Computed values

At the r2SCAN level, GaZr2(PO4)3 (space group R-3c, No. 167) shows a volume of 15 Å³/atom.
According to HSE06, a sulfur-on-germanium antisite in Ag2GeS3 (space group Cmc21, No. 36) (remark: further charges may be stable) has a transition level above valence band (0/-1) of 0.89 eV, a transition level below conduction band (0/-1) of 0.74 eV, a transition level above valence band (-1/-2) of 1.55 eV and a transition level below conduction band (-1/-2) of 0.08 eV.
At the r2SCAN+rVV10 with HSE06 band edges level, fluorine on the tellurium site in CsAgHfTe3 (space group P21/m, No. 11) (2e site at (0.75, 0.25, 0.43), most favorable growth conditions for the defect) (remark: further charges may be stable) shows a formation energy with Fermi level in mid gap of 1.50 eV.
According to r2SCAN, the Sr2LaPt(100) surface (space group P4/nmm, No. 129) (Sr2LaPt termination above Sr2LaPt) has a tensile surface stress averaged over directions of 0.1 N/m.
At the r2SCAN level, La7GdO12 (space group I212121, No. 24) shows a nearest neighbours (Gd–O) of 2.31 Å and a nearest neighbours (La–O) of 2.40 Å.
At the r2SCAN level, a neutral yttrium vacancy defect in Y3ScO6 (space group R-3, No. 148) (Y-rich) shows a formation energy of 13.9 eV.
At the r2SCAN+rVV10 level, the AuCrTe4(10-1) surface (space group P2/m, No. 10) (half a layer of Au termination above Te) shows an outer atoms move out from slab middle (Au) of -0.97 Å.
At the r2SCAN level, a random alloy of SrHf0.5Ru0.5O3 (space group I4/mcm) (remark: The cell didn't keep the structure that is given, since the atoms of one kind of site moved 0.26 Å together, so its values are those of a distorted form) shows a mean lengths of the given structures bonds (Hf–O) of 2.06 Å and a mean lengths of the given structures bonds (Ru–O) of 2.00 Å.
According to r2SCAN, copper dissolved at low concentration in TiPt8 (space group I4/mmm, No. 139) (remark: it replaces Ti; with a chemical potential of -4.39 eV for the replaced atom) has a heat of solution from its element of -0.54 eV.
According to r2SCAN with HSE06 band edges, Cu2HgSiSe2S2 (space group Fmm2, No. 42) has a p type limit above valence band of 0.15 eV and a n type limit below conduction band of 0.44 eV.
According to r2SCAN, the (100) surface of Y2IrPtSi4 (space group Amm2) (ending in YPtSi2 over YIrSi2) has a work function of 4.1 eV.
At the r2SCAN level, the (101) surface of SrRu2Zn2B (space group P4/mmm) (ending in Zn over SrRu) shows a work function of 3.5 eV.
At the r2SCAN level, a neutral P vacancy in Be2Sn2As3P (space group C2) (P-rich) shows a unrelaxed formation energy of 3.14 eV and a change of net moment of 1 μB.
At the r2SCAN level, the AgInW2O8(010) surface (space group P2/c, No. 13) (4 O termination above AgIn) shows a tensile surface stress averaged over directions of 1.2 N/m.
According to r2SCAN, the (111) surface of Ba2CaOsO6 (space group Fm-3m) (ending in half a plane of Ca over Ba) has a tensile surface stress averaged over directions of 0.9 N/m.
At the r2SCAN level, the Cd2SnGeP4(001) surface (space group I-4, No. 82) (half a layer of P termination above CdSn, from the bulk band edges) shows an ionization potential of 5.4 eV.
At the HSE06 level, a native sulfur interstitial in In2Se2S (space group I41md, No. 109) shows a transition level above valence band (+2/0) of 0.18 eV, a transition level below conduction band (+2/0) of 2.17 eV, a transition level above valence band (0/-2) of 2.00 eV and a transition level below conduction band (0/-2) of 0.35 eV.
According to HSE06, the Sr14Al8Ge3(10-11) surface (space group R-3, No. 148) (half a layer of Sr termination above Al, from the bulk band edges) has an ionization potential of 3.0 eV.
According to r2SCAN, the BaCu8P4(350) surface (space group I4/m, No. 87) (Cu2P2 termination above BaCu4) has a work function of 4.5 eV.
At the r2SCAN level, the YNi6Si4(10-10) surface (space group P-6m2, No. 187) (half a layer of Y termination above Ni) shows a work function of 3.5 eV.
At the r2SCAN with HSE06 band edges level, phosphorus on the sulfur site in AgCuS (space group Pnma, No. 62) (under the most favorable growth conditions for the defect) shows a formation energy with Fermi level in mid gap of 1.16 eV.
According to r2SCAN with HSE06 band edges, nitrogen on the selenium site in CuMg2AlSe4 (space group I-42m, No. 121) (under the most favorable growth conditions for the defect) (remark: further charges may be stable) has a formation energy with Fermi level at valence band top (charge 0) of 2.84 eV and a formation energy with Fermi level at valence band top (charge -1) of 3.58 eV.
At the r2SCAN+rVV10 with HSE06 band edges level, nitrogen on the selenium site in GeAsSe (space group Pnna, No. 52) shows a transition level above valence band (+1/0) of 0.37 eV, a transition level below conduction band (+1/0) of 1.89 eV, a transition level above valence band (0/-1) of 0.76 eV and a transition level below conduction band (0/-1) of 1.50 eV.
According to r2SCAN, W10O29 (space group P2/m) has a formation energy of -2.3 eV/atom. Measurements on it find a formation enthalpy of -2.15 eV/atom (monoclinic).